Simulation summary

As$_3$Ba$_2$In$_2$PSr (Cm); PET-MAD-S 1.6 (machine-learned potential); incompressibility: 39 GPa
L12 CrNi$_3$; r²SCAN; magnetic moment per atom: 0.5 μB per atom
CsCaAs (P4/nmm); PBEsol; wavenumber of the lowest-lying optical phonon at the Brillouin zone centre (negative if imaginary): 45.16 cm⁻¹; ⟨ε$_∞$⟩: 6.289; isotropically averaged refractive index n(λ → ∞): 2.508
MoNb$_2$Ti (Fm$\bar{3}$m), using the Nb$_2$WMo cell parameters; PBEsol; DOS within ~0.2 eV of E$_F$: 1.436 states/eV per atom; average band velocity magnitude at E$_F$: 4.523 10⁵ m/s; orientationally averaged unscreened plasma frequency: 7.677 eV; direction-averaged ρλ: 4.512 10⁻¹⁶ Ω m²